Simulation summary

With r2SCAN ΔSCF on r2SCAN+rVV10 geometries, we obtain for a Mn atom (in C7H9Mn; bonded to 5 C, and to Si of the surface) of the adsorbed product of the step Si-H* + Mn(EtCp)2 → Si-Mn(EtCp)* + EtCpH on Si(100)-(2×1), with one H on each dimer atom (coverage 0.85 per nm²) (remark: not checked against measurements; the free molecule's spin state is unsure; the product may have lower forms; about the mean of a spin-split line; less sure for a transition metal in a compound) an initial-state part of the Mn 2p3/2 shift (relative to Mn bonded to 8 C in gaseous Mn(MeCp)(CO)3) of 0.17 eV.